Calculated properties

When InGaAlAs3 (11-20) (P3m1, no. 156) (10.3 Å thick) is calculated with HSE, the calculated bandgap is 1.47 eV.
We ran r²SCAN+rVV10 on Ca3Mg4Ge4 (C2/m, no. 12) and found that its N(E) within ~0.4 eV of EF is 0.126 states/eV per atom.